First-principles data

Task: estimate the r²SCAN+U result for CsCaUI6 (P-31c, #163).
Answer: Cs 5p orbital occupancy per atom 6.0, normalized first moment of the occupied Cs 5p projected density of states about the VBM -8.65 eV, U 6d orbital occupancy per atom 1.8, U 5f orbital occupancy per atom 3.2, normalized first moment of the occupied U 5f projected density of states about the VBM -0.07 eV and I 5p orbital occupancy per atom 5.5